When Ru in an interstitial position in baddeleyite-type hafnium oxide (charge +3, spin 1/2, about Ci symmetry, nucleus: Ru with 6 O at 1.98 to 2.18 Å and 2 Hf at 2.58 Å, part of the defect and with the most spin) is calculated with DFT-HSE06, the spin density integrated over the atom's Voronoi cell is 0.797 electrons, the spin-up minus spin-down s occupation in the atom's PAW sphere is 0.003 electrons, the spin-up minus spin-down p occupation in the atom's PAW sphere is 0.003 electrons and the d-projected spin magnetization within the atom's PAW sphere is 0.774 electrons.
When the complex formed by a substitutional Au impurity and a substitutional Al impurity in diamond cubic silicon (charge +1, spin 1/2, about Cs symmetry, nucleus: Au with 3 Si at 2.42 to 2.45 Å and 1 Al at 2.56 Å, part of the defect, 2.42 Å from the atom with the most spin) is calculated with r2SCAN on HSE06 geometries, the spin density integrated over the atom's Voronoi cell is 0.136 electrons.
When the In vacancy in ZB indium phosphide (charge -1, spin 1, about C2v symmetry, nucleus: P with 4 In at 2.56 to 2.57 Å, 4.09 Å from the atom with the most spin, mean of 4 alike) is calculated with r2SCAN on HSE06 geometries (remark: a lower, rearranged state exists; the ground state is unsure), the spin density integrated over the atom's Voronoi cell is 0.044 electrons.
We ran DFT-HSE06 on the complex formed by O replacing N and B replacing Si in β-silicon nitride (charge -1, spin 1/2, on the N site with 3 Si at a mean 1.74 Å, about C1 symmetry, nucleus: Si with 4 N at 1.71 to 1.74 Å, 4.56 Å from the atom with the most spin) (remark: this charge is never the stable one) and found that its spin density integrated over the atom's Voronoi cell is 0.013 electrons, its spin-up minus spin-down s occupation in the atom's PAW sphere is 0.005 electrons, its spin-up minus spin-down p occupation in the atom's PAW sphere is 0.006 electrons and its d-projected spin magnetization within the atom's PAW sphere is 0.001 electrons.